DFT results

When ordered NiGe₀.₅Si₀.₅ (No. 25) is calculated with PBEsol, the E_f is -0.39 eV per atom. When Zr₂Hf₂N₃ (No. 160) (+1.6% biaxial strain in the (0001) plane) is calculated with PBE, the out-of-plane strain ε⊥ for the (0001) orientation is -1.045 %. We ran LDA on LiMg2Sn (Cm) (+4.5% shear strain between [100] and [010]) and found that its DOS within ~0.2 eV of EF is 0.334 states/eV per atom, its mean Fermi velocity ⟨vF⟩ is 8.882 10⁵ m/s, its E_strain is 2.381 meV atom⁻¹ and its σ_shear is 0.808 GPa. We ran RPBE on Co₆MoTa (No. 123) and found that its magnetization M is 0.20 μB/atom.